Crystal	Symmetry	Theory	Result
MnNb3O8	Cm	r²SCAN+U	electrons per atom (filled shells, Mn 3d) 5.1; band centre from the valence band top (filled shells, Mn 3d) -3.94 eV; electrons per atom (filled shells, Nb 4d) 2.6; band centre from the valence band top (filled shells, Nb 4d) -6.46 eV; electrons per atom (filled shells, O 2p) 4.9; band centre from the valence band top (filled shells, O 2p) -5.66 eV
Sc2Hf3N4	P-3m1	r2SCAN meta-GGA	electrons per atom (filled shells, Sc 3d) 1.6; band centre from the Fermi level (filled shells, Sc 3d) -3.84 eV; electrons per atom (filled shells, Hf 5d) 2.5; band centre from the Fermi level (filled shells, Hf 5d) -3.04 eV; electrons per atom (filled shells, N 2p) 4.2; band centre from the Fermi level (filled shells, N 2p) -4.84 eV
KGeBr3	P21/m	r²SCAN+rVV10	electrons per atom (filled shells, K 3p) 6.0; band centre from the valence band top (filled shells, K 3p) -12.49 eV; electrons per atom (filled shells, Ge 4s) 1.8; band centre from the valence band top (filled shells, Ge 4s) -5.82 eV; electrons per atom (filled shells, Ge 4p) 1.8; electrons per atom (filled shells, Br 4p) 5.4
KLiTiTe3	P21/m	r²SCAN+rVV10	electrons per atom (filled shells, K 3p) 6.0; band centre from the valence band top (filled shells, K 3p) -14.45 eV; electrons per atom (filled shells, Ti 3d) 2.7; band centre from the valence band top (filled shells, Ti 3d) -2.39 eV; electrons per atom (filled shells, Te 5s) 1.8; band centre from the valence band top (filled shells, Te 5s) -10.85 eV
RbCrUO6	P21/c	r²SCAN+U	electrons per atom (filled shells, Rb 4p) 6.0; band centre from the valence band top (filled shells, Rb 4p) -9.14 eV; electrons per atom (filled shells, Cr 3d) 3.9; band centre from the valence band top (filled shells, Cr 3d) -4.00 eV; electrons per atom (filled shells, U 6d) 1.7; band centre from the valence band top (filled shells, U 6d) -3.84 eV
Ni2Pt9Zn	P4/mmm	r2SCAN meta-GGA	electrons per atom (filled shells, Ni 3d) 8.7; band centre from the Fermi level (filled shells, Ni 3d) -1.94 eV; electrons per atom (filled shells, Pt 5d) 9.0; band centre from the Fermi level (filled shells, Pt 5d) -3.56 eV; electrons per atom (filled shells, Zn 3d) 10; band centre from the Fermi level (filled shells, Zn 3d) -7.23 eV
TaPdP2	Pnma	r2SCAN meta-GGA	electrons per atom (filled shells, Ta 5d) 4.2; band centre from the Fermi level (filled shells, Ta 5d) -3.84 eV; electrons per atom (filled shells, Pd 4d) 9.1; band centre from the Fermi level (filled shells, Pd 4d) -4.21 eV; electrons per atom (filled shells, P 3p) 3.6; band centre from the Fermi level (filled shells, P 3p) -4.79 eV
GeO2	Fddd	r2SCAN meta-GGA	electrons per atom (filled shells, Ge 4s) 0.5; band centre from the valence band top (filled shells, Ge 4s) -7.58 eV; electrons per atom (filled shells, Ge 4p) 0.9; band centre from the valence band top (filled shells, Ge 4p) -3.87 eV; electrons per atom (filled shells, O 2p) 5.1; band centre from the valence band top (filled shells, O 2p) -1.87 eV
La5AgPb3	P63/mcm	r2SCAN meta-GGA	electrons per atom (filled shells, La 5d) 2.1; band centre from the Fermi level (filled shells, La 5d) -1.45 eV; electrons per atom (filled shells, La 4f) 0.1; band centre from the Fermi level (filled shells, La 4f) -1.06 eV; electrons per atom (filled shells, Ag 4d) 9.8; band centre from the Fermi level (filled shells, Ag 4d) -5.11 eV
LaInGe	Cmcm	r2SCAN meta-GGA	electrons per atom (filled shells, La 5d) 2.1; band centre from the Fermi level (filled shells, La 5d) -2.17 eV; electrons per atom (filled shells, La 4f) 0.2; band centre from the Fermi level (filled shells, La 4f) -1.36 eV; electrons per atom (filled shells, In 5s) 1.1; band centre from the Fermi level (filled shells, In 5s) -5.52 eV
Zr2CP	R-3m	r2SCAN meta-GGA	electrons per atom (filled shells, Zr 4d) 2.9; electrons per atom (filled shells, C 2p) 3.3; band centre from the Fermi level (filled shells, C 2p) -3.22 eV; electrons per atom (filled shells, P 3p) 3.8; band centre from the Fermi level (filled shells, P 3p) -3.58 eV
La3GaO6	Cmc21	r2SCAN meta-GGA	electrons per atom (filled shells, La 5d) 1.1; band centre from the valence band top (filled shells, La 5d) -1.79 eV; electrons per atom (filled shells, La 4f) 0.2; band centre from the valence band top (filled shells, La 4f) -0.91 eV; electrons per atom (filled shells, Ga 4s) 0.5; band centre from the valence band top (filled shells, Ga 4s) -4.65 eV
Yb(OH)3	R-3	r2SCAN meta-GGA	electrons per atom (filled shells, Yb 5d) 1.1; band centre from the valence band top (filled shells, Yb 5d) -3.39 eV; electrons per atom (filled shells, Yb 4f) 13; band centre from the valence band top (filled shells, Yb 4f) -1.32 eV; electrons per atom (filled shells, O 2p) 5.0; band centre from the valence band top (filled shells, O 2p) -2.96 eV
YbBi2O4Cl	P4/mmm	r2SCAN meta-GGA	electrons per atom (filled shells, Bi 6p) 1.4; band centre from the valence band top (filled shells, Bi 6p) -3.59 eV; electrons per atom (filled shells, O 2p) 5.0; band centre from the valence band top (filled shells, O 2p) -2.56 eV; electrons per atom (filled shells, Cl 3p) 5.6; band centre from the valence band top (filled shells, Cl 3p) -2.24 eV
Hf6Pd7Al16	Fm-3m	r2SCAN meta-GGA	electrons per atom (filled shells, Hf 5d) 3.1; band centre from the Fermi level (filled shells, Hf 5d) -1.95 eV; electrons per atom (filled shells, Pd 4d) 9.3; band centre from the Fermi level (filled shells, Pd 4d) -4.61 eV; electrons per atom (filled shells, Al 3p) 2.3; band centre from the Fermi level (filled shells, Al 3p) -3.95 eV
Y8Ga3Se4S	R-3m	r2SCAN meta-GGA	electrons per atom (filled shells, Se 4p) 4.6; band centre from the Fermi level (filled shells, Se 4p) -4.44 eV; electrons per atom (filled shells, S 3p) 4.7; band centre from the Fermi level (filled shells, S 3p) -4.75 eV
LaNCl3	P-1	r²SCAN+rVV10	electrons per atom (filled shells, La 5d) 1.2; band centre from the valence band top (filled shells, La 5d) -1.68 eV; electrons per atom (filled shells, La 4f) 0.2; band centre from the valence band top (filled shells, La 4f) -0.86 eV; electrons per atom (filled shells, N 2p) 3.0; band centre from the valence band top (filled shells, N 2p) -3.58 eV
KVO2(HPO4)	Pbca	r2SCAN meta-GGA	electrons per atom (filled shells, P 3p) 1.1; band centre from the valence band top (filled shells, P 3p) -4.88 eV; electrons per atom (filled shells, O 2p) 4.9; band centre from the valence band top (filled shells, O 2p) -2.40 eV
Hf3Fe8Sn	R3m	r2SCAN meta-GGA	electrons per atom (filled shells, Hf 5d) 3.2; band centre from the Fermi level (filled shells, Hf 5d) -2.39 eV; electrons per atom (filled shells, Fe 3d) 6.8; band centre from the Fermi level (filled shells, Fe 3d) -2.41 eV; electrons per atom (filled shells, Sn 5s) 1.4; band centre from the Fermi level (filled shells, Sn 5s) -8.45 eV
C10H15LiO2S	P-1	r²SCAN+rVV10	electrons per atom (filled shells, H 1s) 0.7; band centre from the valence band top (filled shells, H 1s) -5.54 eV; electrons per atom (filled shells, C 2p) 2.9; band centre from the valence band top (filled shells, C 2p) -4.73 eV; electrons per atom (filled shells, O 2p) 4.4; band centre from the valence band top (filled shells, O 2p) -4.35 eV
Ca2Pd3AgSb4	P-4m2	r2SCAN meta-GGA	electrons per atom (filled shells, Pd 4d) 9.4; band centre from the Fermi level (filled shells, Pd 4d) -3.36 eV; electrons per atom (filled shells, Ag 4d) 9.8; band centre from the Fermi level (filled shells, Ag 4d) -5.23 eV; electrons per atom (filled shells, Sb 5s) 1.7; band centre from the Fermi level (filled shells, Sb 5s) -9.63 eV
Dy3CoAlS7	P63	r2SCAN meta-GGA	electrons per atom (filled shells, Dy 5d) 1.8; electrons per atom (filled shells, Co 3d) 7.4; band centre from the valence band top (filled shells, Co 3d) -2.50 eV; electrons per atom (filled shells, Al 3p) 1.6; electrons per atom (filled shells, S 3p) 4.8; band centre from the valence band top (filled shells, S 3p) -2.68 eV
Au5Ge2	C2/c	r2SCAN meta-GGA	electrons per atom (filled shells, Au 5d) 9.7; band centre from the Fermi level (filled shells, Au 5d) -4.56 eV; electrons per atom (filled shells, Ge 4s) 1.7; band centre from the Fermi level (filled shells, Ge 4s) -8.39 eV; electrons per atom (filled shells, Ge 4p) 2.7; band centre from the Fermi level (filled shells, Ge 4p) -3.98 eV
Sc5Mg2Ir2In	P4/mbm	r2SCAN meta-GGA	electrons per atom (filled shells, Sc 3d) 1.9; band centre from the Fermi level (filled shells, Sc 3d) -1.85 eV; electrons per atom (filled shells, Ir 5d) 8.2; band centre from the Fermi level (filled shells, Ir 5d) -2.89 eV; electrons per atom (filled shells, In 5s) 1.3; band centre from the Fermi level (filled shells, In 5s) -5.74 eV